cubic MoSCl [F-43m, No. 216] by r2SCAN+rVV10 -> calculated band gap E_g 1.11 eV
Ti2CrC3 [P-3m1] by DFT (r2SCAN) -> largest atomic magnetic moment 1.59 μ_B, magnetization 0.00 T, absolute DOS spin polarization at E_F 0.0 %, energy gain of the FM state over the most stable alternative spin configuration -6 meV per magnetic atom
CsAg3S2 [R-3m] by hybrid DFT (HSE06) -> calculated minimum direct band gap 2.59 eV
TlAlTe2 [I-4m2] by r2SCAN+rVV10 -> total magnetic moment per atom 0.00 μB/atom
cubic Cs7Sn4I3 [P-43m, No. 215] by hybrid DFT (HSE06) -> calculated band gap E_g 1.46 eV
Cr2O3(AsO4) [P1] by r2SCAN+U -> mass per unit volume 3.83 g/cm³, E_hull (compound itself excluded from the hull) 39 meV/atom
triclinic RbTlSn2F6 [P1, No. 1] by r2SCAN+rVV10 -> calculated band gap E_g 3.64 eV
monoclinic SbCH2Cl3 [P21/m, No. 11] by r2SCAN+D4 -> total magnetic moment per atom 0.00 μB/atom